Computed values

According to r2SCAN, a neutral vacancy on the Ga sublattice (site 2 of 3) in InGa5P4As2 [C222] (24 atoms/cell) has a mean outward shift of the defect site's first shell of neighbours of -0.114 Å and a largest shift of a host atom of 0.191 Å.

According to r2SCAN+D3(BJ), a neutral vacancy on the Hf sublattice in HfI3 [P-31m] (24 atoms/cell) has a mean outward shift of the defect site's first shell of neighbours of -0.088 Å and a largest shift of a host atom of 0.349 Å.

According to r2SCAN, a neutral vacancy on the P sublattice (site 4 of 8) in ordered Ta0.375Nb0.625P [Cm] (32 atoms/cell) has a mean outward shift of the defect site's first shell of neighbours of 0.014 Å and a largest shift of a host atom of 0.053 Å.

According to r2SCAN, a neutral Al vacancy (next to 1 As and 3 P) in Ga2AlP2As [P3m1] (36-atom cell) has a mean outward shift of the defect site's first shell of neighbours of -0.038 Å and a largest shift of a host atom of 0.269 Å.